Computed values

the gas-phase reaction SiMe3(NMe2) + H2O → SiMe3(OH) + HNMe2 / PBE0-D3(BJ) (remark: not checked against measurements) / 298 K reaction enthalpy: -42.0 kJ mol⁻¹ / reaction entropy at 298 K and 1 bar: 22 J/(mol K)
layered hexagonal (held flat) ZnO, clamped to the wurtzite phase's (0001) plane at -1% biaxial strain / HSE06 on r2SCAN+rVV10 geometries (remark: this method missed its lab check) / calculated E_g: 2.86 eV
alpha-SnO (P4/nmm), interstitial Ta, in the growth that favours it most, with chemical potentials relative to the elements of -3.77 eV for Ta / r2SCAN+rVV10 with HSE06 band edges (remark: an unsure finite-size correction; a lower state may be missing; the defect may not keep this charge in a larger cell; not checked against measurements) / defect formation energy of the +3 charge state for E_F at the valence band edge: 5.56 eV
zinc blende GaP, V_Ga-V_P pair, charge -3, spin 1/2, about Cs symmetry, nucleus: P with 4 Ga at 2.34 to 2.42 Å, 5.77 Å from the atom with the most spin, mean of 2 alike / r2SCAN on HSE06 geometries (remark: the isotropic part lacks core polarization) / isotropic ³¹P hyperfine coupling constant: 132 MHz / dipolar ³¹P hyperfine coupling T (A∥ = A_iso + 2T): 10.3 MHz
the gas-phase dissociation VCl3(NHMe) → VCl2(NHMe) + Cl / r2SCAN-D4//ωB97X-D3(BJ) (remark: not checked against measurements) / dissociation energy at 0 K: 3.81 eV
Al3N4Y (#8), point defect La_Al, an ordered alloy, on the 2a site with 4 N neighbours at a mean 1.96 Å / DD-RSH-CAM (remark: this charge state isn't settled) / distance between La and its nearest neighbor N in the -3 charge state: 2.32 Å / off-centre displacement of the La atom at charge -3: 0.18 Å
Be-Hf co-doped wurtzite AlN with 8.33% Be and 8.33% Hf on the cation sites, stress-free, one quasi-random Al40Be4Hf4N48 cell, single domain / r2SCAN+rVV10 (remark: not checked against measurements) / piezoelectric coefficient e33: 1.80 C m⁻² / piezoelectric coefficient e31: -0.70 C m⁻² / piezoelectric coefficient e15: -0.27 C m⁻² / effective piezoelectric stress coefficient e31,f of a clamped film: -1.39 C m⁻²
amorphous SiO2 surface model (OH coverage = 4.1 nm⁻²), band of the torsion of OH bonded to Si (one mode per cell) at the reacting site before the step O-H* + SiH3(NiPr2) → O-SiH3* + HNiPr2, 1.5 nm² cell / rev-vdW-DF2 (remark: not checked against measurements; one small patch, and a learned potential made the glass; less sure, as it couples to atoms that were held) / IR band intensity per simulation cell (electric field along the surface normal): 8.9 km/mol
AlN(0001), with three F for every four top Al atoms, band of the Al-F stretch of F bonded to Al (3 modes per cell), 1.0 nm² cell / rev-vdW-DF2 (remark: not checked against measurements; the slab has an unscreened polarization field) / IR band intensity per simulation cell (electric field along the surface normal): 140 km/mol
sublimation 1/2 Ga2(tBu-dad)2H2(s) → GaC10H21N2(g), molecular crystal, space group P21/c, 2 formula units per primitive cell, an ordered model of a disordered crystal / r2SCAN-D4//rev-vdW-DF2 (remark: the same calculation in rev-vdW-DF2 missed its lab check on differences between like compounds) / static-lattice sublimation energy: 123.7 kJ mol⁻¹ / sublimation enthalpy at 298 K from the static energy with a −2RT correction: 118.8 kJ mol⁻¹
SiHCl(a) → SiCl(a) + H(a) on the Ir(111) facet / harmonic transition-state theory on rev-vdW-DF2 (remark: this method missed its lab check on barriers; the saddle is mainly another motion than the bond's breaking) / log10 k_fwd (s⁻¹) at 200 °C: 10.8 / log10 k_fwd (s⁻¹) at 300 °C: 11.1 / log10 k_fwd (s⁻¹) at 400 °C: 11.4 / log10 k_b (s⁻¹ per site, unit coverages) at 300 °C: 4.2
reaction of [Pt(H2O)4]²⁺ with C2H7NO in water to give [Pt(C2H7NO)(H2O)2]²⁺ and 2 H2O, ligand, in any protonation state: ethanolamine / ωB97M-V/SMD//B3LYP-D4 with 12 explicit outer waters plus a DLPNO-CCSD(T) correction found without them (remark: the same calculation in ωB97M-V/SMD missed its lab check; the method's mean absolute error on like measurements is 2.3 log units) / log10 K_assoc at T = 25 °C: 15.8